Q: What does r2SCAN give for monoclinic Ga3As2Sb (P2/m) (in the In3As2Sb lattice)?
A: The density of electronic states g(E) within roughly 0.4 eV on either side of the Fermi level is 0.448 states/eV per atom.

Task: estimate the rev-vdW-DF2 result for monoclinic TiNbAl6 (C2/m) ((100) plane strained biaxially by -2%).
Answer: cell volume per atom 15.4 Å³/atom

Q: What does PBE+D3(BJ) give for hexagonal TaSSe (P6_3mc)?
A: The lattice constant a is 3.361 Å, the cell length c is 12.08 Å, the crystallographic density Dx is 8.205 g/cm^3 and the average nearest-neighbor distance is 2.508 Å.

Task: estimate the mBJ result for Ag2GaAlO4 (C2/m) (at 10 GPa).
Answer: electron effective mass m* 0.39 m_0

Q: What does HSE06@PBE give for trigonal InAl5N6 (P3m1) (applied [0001]–[11-20] shear of +5.4%)?
A: The calculated E_gap is 2.59 eV.

Task: estimate the SCAN result for body-centered cubic K.
Answer: density of electronic states g(E) within roughly 0.2 eV on either side of the Fermi level 0.705 states/eV per atom and mean Fermi velocity ⟨vF⟩ 8.850 10⁵ m/s

Q: What does LDA give for orthorhombic K2PbPBr (Cmmm) (remark: without LO-TO splitting)?
A: The top zone-centre optical mode is 266 cm⁻¹.

Q: What does PBE+D3(BJ) give for NbMo2ReS8 (P-6m2) (+1.6% biaxial strain in the (0001) plane)?
A: The out-of-plane strain ε⊥ for the (0001) orientation is -0.402 %.

Task: estimate the SevenNet-l3i5 (machine-learned potential) result for cubic Ni3Si (Pm-3m).
Answer: heat of formation -0.45 eV atom⁻¹
In experiments on it, the formation enthalpy is -35.5 kcal/mol (β', cubic).

Task: estimate the HSE06@PBE result for rhombohedral AgBiSeTe (R3m).
Answer: calculated Eg^dir 1.554 eV

Q: What does MACE-MPA-0 (machine-learned potential) give for trigonal Ba3Hf2SnO9 (P-3m1)?
A: The heat of formation is -3.14 eV atom⁻¹.

Task: estimate the AM05 result for cubic CsSnI3 (Pm-3m).
Answer: arithmetic mean of the Voigt and Reuss shear moduli 7.75 GPa, polycrystalline Young's modulus (Hill) 20.04 GPa, elastic stiffness coefficient c11 38.78 GPa, elastic stiffness coefficient c12 4.73 GPa and elastic stiffness coefficient c44 4.29 GPa